DFT results

Task: estimate the PET-MAD-S 1.6 (machine-learned potential) result for the (10-10) surface of VRu3 (P63/mmc) (14.0 Å film).
Answer: E$_{surf}$ 2.68 J m⁻²

Task: estimate the MACE-MPA-0 (machine-learned potential) result for a (100)-oriented surface of TiPt$_7$ (I4/mmm, tetragonal) (3.9 Å thick).
Answer: E$_{surf}$ 1.97 J m⁻²

Q: What does SG4 give for the (100) surface of BaCaCdAsBi (Cmc21) (6.8 Å film) (remark: doubtful: it includes the strain energy of another functional's geometry)?
A: The E$_{surf}$ is 0.71 J m⁻².

Task: estimate the DFT-LDA result for a (010)-oriented surface of MnNi$_5$ (Cmmm, orthorhombic) (15.7 Å thick) (remark: doubtful: it includes the strain energy of another functional's geometry).
Answer: E$_{surf}$ 3.05 J m⁻²